Formula & Symmetry & System & Functional & Remark & Result \\
\hline
ordered ScOCl$_{0.5}$Br$_{0.5}$ & Pmm2, no. 25 & - & GW (G0W0@r2SCAN) & - & computed smallest valence-to-conduction band gap at the same k-point 6.554 eV \\
Tl$_{2}$PdF$_{6}$ & P$\bar{3}$m1, no. 164 & - & HSE06 & - & computed smallest valence-to-conduction band gap at the same k-point 3.752 eV \\
LuSF & R$\bar{3}$m, no. 166 & - & HSE06 & - & computed smallest valence-to-conduction band gap at the same k-point 4.352 eV \\
Sc$_{2}$CF$_{2}$ & R$\bar{3}$m, no. 166 & 2D sheet, 3-layer slab & HSE12 & - & computed smallest valence-to-conduction band gap at the same k-point 2.726 eV \\
Sr2AuBi & Fm-3m & (110) surface, 13.9 Å film & HSE12s & - & computed smallest valence-to-conduction band gap at the same k-point 0.338 eV \\
Mg$_{2}$C$_{3}$(010) & C2/m, no. 12 & 9.3 Å thick film & HSE03 & - & computed smallest valence-to-conduction band gap at the same k-point 2.450 eV \\
IrPTe(001) & Pbca, no. 61 & 12.2 Å thick film & r2SCAN+SOC & - & computed smallest valence-to-conduction band gap at the same k-point 0.813 eV \\
In2PSb & Cm & - & HISS+SOC & - & computed smallest valence-to-conduction band gap at the same k-point 0.658 eV; hole effective mass (harmonic mean over directions) 0.102 m_e \\
Pb5SSe3Te & I4mm & - & r2SCAN & - & computed smallest valence-to-conduction band gap at the same k-point 0.733 eV \\
SnZrS$_{3}$Se & Pmn2$_{1}$, no. 31 & 2D sheet, 5-layer slab & r2SCAN+D3(BJ)-ATM & - & computed smallest valence-to-conduction band gap at the same k-point 0.939 eV \\
ordered Hg$_{0.8}$Zn$_{0.2}$S(100) & I$\bar{4}$m2, no. 119 & 4.1 Å thick film & LDA & - & computed smallest valence-to-conduction band gap at the same k-point 1.611 eV \\
ordered AlP$_{0.4}$As$_{0.6}$(100) & C2, no. 5 & 4.4 Å thick film & vdW-DF-cx & doubtful: the gap is so narrow that the bands may be crossed or inverted & computed smallest valence-to-conduction band gap at the same k-point 0.305 eV \\
Ga2GeSe & I-42d & - & HSE06 & - & computed smallest valence-to-conduction band gap at the same k-point 1.097 eV \\
ZrGeSeTe$_{3}$ & Cmc2$_{1}$, no. 36 & - & r2SCAN-L & - & computed smallest valence-to-conduction band gap at the same k-point 0.810 eV \\
Bi$_{2}$CoTi$_{4}$(101) & I4/mcm, no. 140 & 4.4 Å thick film & HSE06 & doubtful & computed smallest valence-to-conduction band gap at the same k-point 0.335 eV \\
HPbOI(010) & Pnma, no. 62 & 10.4 Å thick film & sX-LDA & - & computed smallest valence-to-conduction band gap at the same k-point 3.406 eV \\